Crystal	Space group	Case	Functional	Result
Zr5N4	R-3m	at 10 GPa	r2SCAN	volume change -4.172 %
CeAuOS	Cmme, orthorhombic	+1.8% shear strain between [010] and [001]	PBEsol	magnetization M 0.22 μ_B/atom